Crystal, Case, Method, Remark, Result
polar orthorhombic (Pca21) ZrO2 with Mn on 9.38% of the cation sites and compensating vacancies on 4.69% of the O sites, "stress-free, one quasi-random Zr29Mn3O61 cell, uniform polarization reversal through the tetragonal structure", PBEsol, "not checked against measurements; a more distorted form of the stress-free polar phase is lower; probably an upper bound; an electronic state is unsure; the tetragonal structure is no minimum here, so the path may pass by others", ΔE_sw (switching barrier) 15.1 meV per formula unit
"H loss from Si3H8* to give SiH3SiHSiH3* and H* on Si-terminated C49-TiSi2(021) (a axis shortest, b axis longest)", -, harmonic transition-state theory on optB88-vdW//rev-vdW-DF2, the same calculation in rev-vdW-DF2 missed its lab check on barriers; further bonds break past the saddle, "log10 of the reverse rate coefficient in s⁻¹ per surface site at 300 °C, for unit coverages of the reacting species 4.8; base-10 logarithm of the reactive sticking coefficient at 300 °C 0.0"